(11-20)-oriented trigonal Ni2AgAl3 surface (space group P3m1), 8.3 Å slab | DFT-HSE06 | density of electronic states g(E) within roughly 0.2 eV on either side of the Fermi level: 0.402 states/eV per atom
(001)-oriented tetragonal WCo8 surface (space group I4/mmm), 5.2 Å slab | DFT-r2SCAN | density of electronic states g(E) within roughly 0.2 eV on either side of the Fermi level: 0.785 states/eV per atom | spin polarisation near the Fermi level: -21.84 % | largest local magnetic moment (spin contribution): 1.864 Bohr magnetons